Calculated properties

Q: What does DFT-r2SCAN give for a (010)-oriented surface of SnTi3O8 in Immm?
A: The ionization energy is 8.00 eV.

Task: estimate the r²SCAN+rVV10 result for a (102)-oriented surface of CdSiAsP in I212121.
Answer: ionization energy 5.46 eV